Ru2MnGe (Fm-3m) was studied in BEEF-vdW, where its formation energy equals -0.29 eV/atom. Within r2SCAN+rVV10, SrTa2O6 (Pnma) is found to have a formation energy of -3.34 eV/atom. Within r2SCANh, chalcopyrite AgInS2 is found to have a formation energy of -0.61 eV/atom. Within r2SCAN+rVV10, corrected for spin-orbit coupling, In2Te3 (Imm2) is found to have a formation energy of -0.41 eV/atom. When In2Te3 (F-43m) is measured, the formation enthalpy is -191.7 kJ/mol. Ba3Er2P4S16 (Pbcn) was studied in BEEF-vdW, where its formation energy equals -1.23 eV/atom. Within PET-OMat (a learned potential that was trained on PBE), at its own relaxed structure and not DFT's, LaPt (Cmcm) is found to have a formation energy of -1.18 eV/atom. Experimentally, LaPt (Cmcm) has a formation enthalpy of -199 kJ/mol, or -1.03 eV/atom (298 K, high temperature calorimetry). KEuGeS4 (P21) was studied in LAK, where its formation energy equals -1.28 eV/atom. alpha-Ta2C (P-3m1) was studied in PBEsol, where its formation energy equals -0.66 eV/atom. Measurements on it find a formation enthalpy of -202.92 kJ/mol (298 K).